Calculated properties

Ru3Zn (space group Pbcm) was studied in r2SCAN meta-GGA, where its total magnetic moment per atom equals 0.00 μ_B/atom.

The (100) surface of Y2Co2O7 (space group Fd-3m) was studied in r2SCAN meta-GGA, where its specific surface energy equals 1.90 J m⁻².

ScZr2Ni2 (space group R-3) was studied in r2SCAN meta-GGA, where its volumetric mass density equals 6.37 g cm⁻³, its E_hull (compound itself excluded from the hull) equals 88 meV per atom, its cohesive energy per atom equals 5.25 eV/atom and its electronic density of states at the Fermi level N(EF) equals 1.08 per eV per atom.

CsNbN2 (space group I-42d) was studied in r2SCAN meta-GGA, where its volumetric mass density equals 4.97 g cm⁻³, its E_hull (compound itself excluded from the hull) equals -236 meV per atom and its cohesive energy per atom equals 5.19 eV/atom.

K2ZrSnTe4 (space group Pbcm) was studied in r²SCAN+rVV10, where its formation energy from the elements equals -1.00 eV/atom.

ScPtGa (space group Pnma) was studied in r2SCAN meta-GGA, where its formation energy from the elements equals -1.15 eV/atom.

the (11-2) HgIn6Te4 surface (space group P-1) was studied in r²SCAN+rVV10, where its work function Φ equals 4.10 eV.

Within r2SCAN meta-GGA, Ba2HfRuSiO3 (space group P4/nmm) is found to have an average volume per atom of 18.0 Å^3/atom.

BaCu2SiTe2Se2 (space group P3_121) was studied in r²SCAN+rVV10, where its volumetric mass density equals 5.49 g cm⁻³ and its cohesive energy per atom equals 3.95 eV/atom.

FeIn2CrO6 (space group Ibca) was studied in HSE06 hybrid DFT, where its calculated lowest direct bandgap equals 3.18 eV, its volumetric mass density equals 6.24 g cm⁻³ and its E_hull (compound itself excluded from the hull) equals 53 meV per atom.

CuMg32V7O40 (space group P4/m) was studied in r²SCAN+U (remark: the magnetic order is undecided), where its total magnetic moment per atom equals 0.03 μ_B/atom.

Ba2Gd5Bi2Te5 (space group I4/mmm) was studied in r2SCAN meta-GGA, where its average volume per atom equals 34.4 Å^3/atom.

Within HSE06 hybrid DFT, Zn3Au2O6 (space group Cccm) is found to have a calculated VBM–CBM gap of 2.55 eV.

InGaP2 (space group P-42c) was studied in HSE06 with spin-orbit coupling, where its coefficient of the k-linear term in the conduction-band-edge spin splitting calculated with HSE06 equals 0.01 eV Å, its Rashba character of the spin texture around the conduction band minimum in HSE06 equals 0.00 %, its HSE06 VBM valley splitting equals 0.000 meV and its direct–fundamental bandgap difference ΔEg in HSE06 with SOC equals 0.00 eV.

Within r²SCAN+U ΔSCF, scaled to measurement, BaLuHO2 (space group P2_12_12_1) (remark: in a strongly distorted host) is found to have an estimated lowest 4f→5d absorption energy of Ce³⁺ of 2.32 eV.

the (101) ZrSnS3 surface (space group Pnma) was studied in r²SCAN+rVV10, where its specific surface energy equals 0.28 J m⁻².

the (101) L10 CuAu surface was studied in RPBE, where its ΔE_S (RPBE) equals -0.51 eV.

monoclinic zinc chloride was studied in HSE06 hybrid DFT, where its calculated lowest direct bandgap equals 5.57 eV.

Li7Nb9O18 (space group Cm) was studied in r2SCAN meta-GGA, where its bulk modulus B0 equals 116 GPa.

Within r²SCAN+rVV10, silver antimony telluride (AgSbTe2) (space group P4/mmm) is found to have a rigidity modulus of 23 GPa and a Young modulus of 61 GPa.

Within r2SCAN meta-GGA, Zr2TaSi2 (space group Immm) is found to have a formation energy from the elements of -0.74 eV/atom.

Within r2SCAN meta-GGA, Si9O4N6 (space group P2_1) is found to have a volumetric mass density of 2.66 g cm⁻³, an E_hull (compound itself excluded from the hull) of 75 meV per atom and a cohesive energy per atom of 5.93 eV/atom.

BeGa2GeAs4 (space group I-4) was studied in r²SCAN+rVV10, where its average volume per atom equals 21.0 Å^3/atom.

Within r²SCAN (on a learned potential's structures, which DFT didn't relax again where its forces were small, with any size correction from that potential's own relaxations), smithsonite (zinc carbonate) (space group R-3c) (ion: H, by: interstitial, directions: 3) is found to have a migration energy Em for 3D diffusion of H_i of 0.68 eV.

K3TaNb2O9 (space group P3m1) was studied in HSE06 hybrid DFT, where its calculated VBM–CBM gap equals 3.76 eV.

Within r2SCAN meta-GGA, the (010) Mg2In2O5 surface (space group Pbam) is found to have a specific surface energy of 1.60 J m⁻².

Within DFT (PBEsol), Nb2S3 (space group P-31m) is found to have a rigidity modulus of 43 GPa and a Young modulus of 106 GPa.

Within r2SCAN meta-GGA, Pd5PbBi (space group I4/mmm) is found to have a total magnetic moment per atom of 0.00 μ_B/atom.

The (120) surface of Cu2MgSiS4 (space group Pmn21) was studied in r2SCAN meta-GGA, where its specific surface energy equals 0.35 J m⁻².

Ti2AgC (space group R-3m) was studied in r2SCAN meta-GGA, where its average volume per atom equals 14.3 Å^3/atom.

Ir5Ge3 (space group I4/mcm) was studied in r2SCAN meta-GGA, where its average volume per atom equals 15.0 Å^3/atom.

BaSc2Se4 (space group Pnma) was studied in r2SCAN meta-GGA, where its volumetric mass density equals 4.96 g cm⁻³, its E_hull (compound itself excluded from the hull) equals -37 meV per atom and its cohesive energy per atom equals 5.01 eV/atom.